{"formula": "bond cleavage in Ta(CH3)3(NH3)Cl2* yielding Ta(CH3)3(NH2)Cl2* + H* on ε-TaN(10-11) terminated by N atoms", "xc": "harmonic transition-state theory on optB88-vdW//rev-vdW-DF2", "remark": "the same calculation in rev-vdW-DF2 missed its lab check on barriers; the barrier may be far too high, as the path may not begin at the reactant's lowest pose; only an estimate, as no saddle converged; further bonds break past the saddle", "log10 of the forward rate constant in s⁻¹ at 200 °C": 1.2, "log10 of the forward rate constant in s⁻¹ at 300 °C": 3.4, "log10 of the forward rate constant in s⁻¹ at 400 °C": 5.0}
{"formula": "H-covered GaN(000-1) surface", "case": "reaction AlCH3(g) + H* → AlH(CH3)* (insertion in a surface bond) at a surface N atom, 0.75 ML H coverage, 1.05 nm² surface cell", "xc": "HSE06-D3(BJ)//r2SCAN+rVV10", "remark": "not checked against measurements", "activation energy from the adsorbed state [eV]": 1.02, "ΔE‡ measured from the infinitely separated reactants [eV]": -0.83, "reverse barrier [eV]": 2.15}
{"formula": "inward Cl diffusion at the tetragonal MoSi2(110) surface with Mo/Si termination", "case": "1.9 Cl atoms/nm², from the most stable surface site to the most stable site 2.15–4.3 Å below the surface", "xc": "RPBE on rescaled rev-vdW-DF2 geometries", "remark": "not checked against measurements; a lower route may have been missed; the saddle leads to a state with a displaced host atom", "overall ΔE‡ (no ZPE correction) [eV]": 9.79}
{"formula": "beta-gallium(III) oxide", "sg": "C2/m", "case": "(F(O)–Zn(Ga)) defect complex, charge 0, O position with CN 3 and d(O–Ga) = 1.84–1.94 Å, plus Ga position with CN 4 and d(Ga–O) = 1.84–1.87 Å", "xc": "r2SCAN", "net atomic charge from Bader analysis for one O atom 3.5 Å from the center of the defect [e]": -1.30, "2-atom average of the O net atomic charge (Bader) at 3.7 Å from the defect center [e]": -1.31}